Computed values

MoTe2, sheet; WC; E_vac − E_VBM 4.89 eV
3C-silicon carbide (F-43m); PBE0; computed lowest direct bandgap 6.550 eV [lab value: smallest direct gap 6.0 eV (cubic, 300 K)]
Ni2OSe (P4/mmm), in the Ni2SO lattice; PBEsol; magnetic moment 0.00 μB/atom
hafnium titanate (P-4m2), under 3 GPa pressure; PBE; mean atomic volume 10.5 A^3/atom
ZnSnN2 (P-6m2); rVV10; E_f 0.70 eV/atom
Zn4Te3S (Cm); r2SCAN+rVV10; E_f -0.60 eV/atom
Co2Fe2Ni3Pt (P4mm); MACE-MPA-0 (machine-learned potential); wavenumber of the lowest-lying optical phonon at the Brillouin zone centre (negative if imaginary) 113.5 1/cm
diamond cubic silicon; GFN1-xTB (tight binding); Voigt–Reuss–Hill shear modulus 46.84 GPa; Young's modulus (Voigt–Reuss–Hill average) 118.5 GPa; elastic constant C11 129.1 GPa; elastic constant C12 61.46 GPa; elastic constant C44 58.24 GPa; polycrystalline Poisson's ratio ν (Hill average) 0.265 [lab value: shear modulus 65 GPa, Young's modulus 179 GPa (diamond cubic, 298 K), C11 166 GPa (single crystal, 300 K), C12 64.98 GPa, C44 79.5 GPa (cubic, single crystal, 298 K, picosecond acoustics), Poisson's ratio 0.23 (substrate, approximate)]
HfO6Sr2Zr (Pmm2); MACE-MPA-0 (machine-learned potential); wavenumber of the lowest-lying optical phonon at the Brillouin zone centre (negative if imaginary) 44.65 1/cm
Al2Hf3NiTi3 (Amm2); MACE-MPA-0 (machine-learned potential); E_f -0.28 eV/atom
F4KNaNi (Fmm2), -1.5% isotropic strain within the (001) plane; PBE; mean atomic volume 14.2 A^3/atom
Mo2ReS8Ti (Imm2); GFN1-xTB (tight binding) (remark: doubtful: it relaxed to a cell whose proportions differ from the given one's by over 8%); bulk modulus B 52 GPa
LaLuNbO8Ta (P2), -2% isotropic strain within the (010) plane; r²SCAN; unit-cell parameter a 5.075 Å; unit-cell parameter b 5.702 Å; unit cell dimension c 5.264 Å; mass per unit volume 7.847 g/cm3; average nearest-neighbor distance ⟨dNN⟩ 1.971 Å; minimum distance from Nb to its nearest neighbors 1.858 Å
In3PSb2 (P3m1); PBEsol; density of states within about 0.2 eV of the Fermi energy 0.055 states/eV per atom; Voigt–Reuss–Hill shear modulus 22.13 GPa; Young's modulus (Voigt–Reuss–Hill average) 57.57 GPa; elastic constant C11 80.42 GPa; elastic constant C12 33.39 GPa; elastic constant C13 28.69 GPa
CaCu5-type Cu5Y; PBEsol; density of states within about 0.2 eV of the Fermi energy 0.554 states/eV per atom
MnRuGa2 (P4/mmm); PET-OMat-S (machine-learned potential) (remark: without LO-TO splitting); maximum zone-center phonon frequency (no LO-TO splitting) 218 1/cm